Calculated properties

hexagonal RuTi<sub>6</sub>TeSe [P-6, No. 174]; r2SCAN meta-GGA; volumetric mass density 6.484 g/cc; average nearest-neighbor distance 2.599 Å; lattice constant a 7.193 Å; lattice parameter c 3.400 Å; average distance from the Ti site to its first coordination shell 2.937 Å
orthorhombic CuCo<sub>2</sub>Ca<sub>2</sub> [Immm, No. 71]; DFT (PBEsol); volumetric mass density 4.905 g/cc; average nearest-neighbor distance 2.577 Å; lattice constant a 4.277 Å; unit cell dimension b 4.684 Å; lattice parameter c 8.841 Å; average Co-site bond length (4 nearest neighbors) 2.393 Å